DFT results

| formula | space group | case | theory | remark | result |
|---|---|---|---|---|---|
| BaLa2Se3 | P-3m1 | (10-10) surface, 3.8 Å film | GGA-PBEsol | - | calculated band gap 0.00 eV |
| rhombohedral RhInF6 | R-3 | manganese substituting for rhodium (Mn_Rh), substitution level 1/4 | HSE06 hybrid DFT | doubtful: it includes the strain energy of another functional's geometry | substitution energy -3.32 eV |
| rhombohedral Sn2AsTe(11-20) surface | R3m | thickness t = 8.2 Å | r2SCAN meta-GGA | - | density of states within about 0.2 eV of the Fermi level 0.167 states/eV per atom |
| rhombohedral AgIrLa2 | R-3m | - | GGA-PBEsol | - | volume 27.7 Å³ per atom |